DFT results

Q: What does HSE06 give for Ca_Zr–Ca_Zr in m-ZrO₂ (remark: the host may rearrange around Ca_Zr–Ca_Zr(0))?
A: The net spin moment (charge 0) is 0 μB.

Task: estimate the HSE06 result for Va_Sr in monoclinic Sr₂TaN₃ in C2/c (Wyckoff site 8f, x = 0.24, y = 0.2, z = 0.86) (remark: further charges may be stable).
Answer: transition level above valence band (0/-2) 1.10 eV and transition level below conduction band (0/-2) 2.41 eV

Q: What does r2SCAN give for a (103)-oriented ThSi2-type YSi₂ surface (terminated by Si over YSi)?
A: The outer atoms move out from slab middle (Si) is -0.13 Å.

Q: What does r2SCAN give for a (010)-oriented monoclinic CoGe surface in C2/m (terminated by CoGe over CoGe)?
A: The tensile surface stress averaged over directions is 2.2 N/m.

Q: What does HSE06 give for Va_O in orthorhombic Au₂O(SeO₃)₂ in Pba2 (Wyckoff position 2a (0, 0, 0.69))?
A: The transition level above valence band (0/-1) is 2.23 eV and the transition level below conduction band (0/-1) is 0.77 eV.

Task: estimate the r2SCAN result for a (011)-oriented orthorhombic La₃NiSi₃ surface in Imm2 (terminated by La over La, Si and Si).
Answer: work function 2.60 eV

Task: estimate the r2SCAN with HSE06 band edges result for In_Cu in tetragonal Cu₂InBSe₄ in I-4 (direct coordinates 0 0.5 0.25, Wyckoff symbol 2c).
Answer: zero phonon line (hole capture at charge +1) 1.00 eV, relaxation energy (hole capture at charge +1) 0.29 eV, mean phonon energy (hole capture at charge +1) 27 meV, lower bound on the Huang Rhys factor (hole capture at charge +1) 10.5, classical barrier to nonradiative capture (hole capture at charge +1) 0.45 eV and emission peak if radiative (hole capture at charge +1) 0.72 eV

Task: estimate the r2SCAN+U result for the (001) surface of Ag2Co3(P2O7)2 in P-1 (ending in O over Ag).
Answer: tensile surface stress averaged over directions 1.3 N/m

Task: estimate the r2SCAN+rVV10 with HSE06 band edges result for Se_Te in rhombohedral MgZnTeSe in R3m (growth conditions giving the lowest defect formation energy).
Answer: formation energy with Fermi level in mid gap 0.12 eV

Task: estimate the DD-RSH-CAM result for Va_N in hexagonal Sr₃GaN₃ in P6₃/m (remark: further charges may be stable).
Answer: transition level above valence band (+3/+2) 0.15 eV, transition level below conduction band (+3/+2) 1.59 eV, transition level above valence band (+2/+1) 0.75 eV, transition level below conduction band (+2/+1) 0.98 eV, transition level above valence band (+1/0) 1.72 eV and transition level below conduction band (+1/0) 0.02 eV

Q: What does HSE06 give for N on O's site in Lu3Ga5O12 in Ia-3d?
A: The transition level above valence band (+3/+2) is 0.93 eV, the transition level below conduction band (+3/+2) is 4.28 eV, the transition level above valence band (+2/+1) is 1.66 eV, the transition level below conduction band (+2/+1) is 3.55 eV, the transition level above valence band (+1/0) is 1.90 eV and the transition level below conduction band (+1/0) is 3.31 eV.

Q: What does r2SCAN give for a (100)-oriented tetragonal VH₂ surface in I4/mmm (terminated by a half-occupied layer of VH₂ over VH₂)?
A: The moment within spheres of topmost atoms (V) is 1.67 μB.

Q: What does r2SCAN give for a (101)-oriented L10 CoNi surface in P4/mmm (terminated by CoNi over CoNi)?
A: The work function is 5.00 eV.

Task: estimate the r2SCAN with HSE06 band edges result for In vacancy in InVO4 in Cmcm.
Answer: zero phonon line (electron capture at charge -2) 2.72 eV, relaxation energy (electron capture at charge -2) 1.26 eV, mean phonon energy (electron capture at charge -2) 79 meV, lower bound on the Huang Rhys factor (electron capture at charge -2) 15.9, classical barrier to nonradiative capture (electron capture at charge -2) 0.42 eV and emission peak if radiative (electron capture at charge -2) 1.46 eV

Task: estimate the r2SCAN result for Ge on La's site next to Y on La's site in hexagonal La2O3 in P-3m1 (remark: the host may rearrange around Ge_La–Y_La(-3)).
Answer: binding energy (positive if they attract) (Ge_La(-3) + Y_La(0) → Ge_La–Y_La(-3)) 0.15 eV

Task: estimate the r2SCAN result for the (0001) surface of Zr2NiP2 in P63/mmc (ending in NiP over Zr).
Answer: work function 5.03 eV